According to PBEsol, cubic BaTiO3 [Pm-3m] (remark: doubtful: the pseudopotential, basis or grid may have caused an error) has an electron band mass of 0.61 m0. Experiment gives BaTiO3 (P4mm) an electron mass of 6.5 m_e.
At the MACE-MPA-0 (machine-learned potential) level, hexagonal BaZrSe3 [P63/mmc] (at 3 GPa) (remark: without LO-TO splitting) shows a highest-frequency Γ mode without LO–TO splitting of 255 cm^-1.
At the PBE+U level, Fe4B6O15 [#146] shows a net magnetization of 0.40 μ_B/atom.
At the rev-vdW-DF2 level, Al2B2N3P [#25] (at 2 GPa) shows a mean atomic volume of 11.9 Å³ per atom.
According to PBE, MoFe2 [#194] (remark: doubtful) has a calculated VBM–CBM gap of 0.00 eV.
At the PET-OMat-S (machine-learned potential) level, ScInGaN3 [Imm2] (remark: without LO-TO splitting) shows a highest-frequency Γ mode without LO–TO splitting of 616 cm^-1.
According to SevenNet-0+D3(BJ) (machine-learned potential), AlSc4YN6 [#8] has an incompressibility of 211 GPa.
At the PBEsol level, SnHf2Se6 [#71] (remark: doubtful: it includes the strain energy of another functional's geometry) shows a heat of formation of -0.72 eV atom⁻¹.